Computed values

* Ba2Rh2Zn (R-3m), -1.6% biaxial strain in the (0001) plane: DFT (PBEsol) (remark: doubtful: the cells may differ in a second way, such as a distortion that only some of them made, so their differences needn't come from the stated change) electronic DOS in a window of about ±0.2 eV centered on the Fermi energy 0.880 states/eV per atom, average in-plane normal stress (+ tensile, − compressive) -0.617 GPa
* AsF3 (Ama2): r2SCAN+D3(BJ) (remark: without LO-TO splitting) highest Γ-point phonon frequency 688 cm⁻¹